Calculated properties

Q: What does ωB97X-D3(BJ) give for the gas-phase TS for protolytic formation of Ta(CH$_{3}$CH$_{2}$O)Br$_{4}$ from TaBr$_{5}$ and CH$_{3}$CH$_{2}$OH with release of HBr (S = 0 pathway)?
A: The Ta-Br distance (breaking bond) is 2.84 Å, the Ta-Br Mayer bond order (breaking bond) is 0.49, the H-O distance (breaking bond) is 1.44 Å, the H-O Mayer bond order (breaking bond) is 0.20, the Ta-O distance (forming bond) is 1.97 Å and the Ta-O Mayer bond order (forming bond) is 0.89.